Calculated properties

Li4MnH6 [Im-3m] by r2SCAN shifted to the HSE06 gap → static index of refraction (electronic only) 1.80, ion-clamped dielectric constant 3.25, index of refraction at 589 nm 1.85, direct optical absorption onset E<sub>onset</sub> at 1 μm⁻¹ 3.42 eV, calculated offset of the absorption onset above the band gap 0.76 eV, direct optical absorption onset E<sub>onset</sub> at 10 μm⁻¹ 5.64 eV